Calculated properties

formula; case; method; remark; average defect-induced change in the initial-state O 1s binding energy of the same atoms [eV]
amorphous oxide with a metal composition of In:Ga:Zn = 10:1:1; "13 non-hydroxyl O atoms (those within 4 Å of the defect) at interstitial H (charge +1; as a hydroxyl; nearest metals Zn at 2.5 Å, In at 2.8 Å, In at 2.9 Å, In at 3.0 Å and In at 3.0 Å)"; r²SCAN; "not checked against measurements; a learned potential made the glass; the structure isn't a minimum in HSE06; includes a lasting rearrangement of the glass; without the cell's charged background, about 0.2 eV higher per unit of positive charge"; -0.01